DFT results

Calculations on orthorhombic BLaS3 in Pna2_1 with r2SCAN yield a K0 of 55 GPa.

With r2SCAN, we obtain for YMnBi2 in P63/mmc a K0 of 56 GPa.

Calculations on monoclinic ditantalum pentoxide in C2/c with r2SCAN yield a K0 of 141 GPa.

Calculations on orthorhombic N2RaSi in Cmce with r2SCAN+D4 yield a K0 of 99 GPa.